V₅Mn [Imma] | r²SCAN | mean Bader basin volume (V) 12.5 Å³ | mean Bader basin volume (Mn) 15.4 Å³